Simulation summary

Compound & Space group & System & Functional & Result \\
\hline
InYAgNaI6 & R3, No. 146 & +1% biaxial strain in the (0001) plane & PET-MAD-S 1.6 (machine-learned potential) & E_strain 0.603 meV atom⁻¹; mean biaxial stress (tension positive) 0.241 GPa \\
wurtzite MgSe & P63mc & +1.5% uniaxial strain along [11-20], other dimensions held & DFT (r2SCAN) & E_strain 1.329 meV atom⁻¹; uniaxial tensile stress (negative in compression) 1.107 GPa \\
ordered Hf0.75Ti0.25O2 & C2/m, No. 12 & -2.4% biaxial strain in the (001) plane, other dimensions held & r2SCAN+D3(BJ) & E_strain 23.67 meV atom⁻¹; mean biaxial stress (tension positive) -13.39 GPa \\
SnHfS4 & P3m1, No. 156 & -1.5% biaxial strain in the (0001) plane & vdW-DF-C09 & E_strain 5.186 meV atom⁻¹; mean biaxial stress (tension positive) -2.532 GPa \\
InAgGeSe4 & I-4, No. 82 & +1.5% uniaxial strain along [001] & DFT (LDA) & E_strain 0.602 meV atom⁻¹; uniaxial tensile stress (negative in compression) 0.529 GPa \\
NbTaSn2O7 & Cm, No. 8 & +2% uniaxial strain along [001] & DFT (r2SCAN) & E_strain 1.309 meV atom⁻¹; uniaxial tensile stress (negative in compression) 1.461 GPa \\
ordered Cd0.25Zn0.75WO4 & P2, No. 3 & +2% biaxial strain in the (100) plane, other dimensions held & DFT (r2SCAN) & E_strain 7.905 meV atom⁻¹; mean biaxial stress (tension positive) 5.020 GPa \\
InTlSeCl6 & I-4, No. 82 & -0.8% uniaxial strain along [001] & DFT-PBEsol & E_strain 0.096 meV atom⁻¹; uniaxial tensile stress (negative in compression) -0.151 GPa \\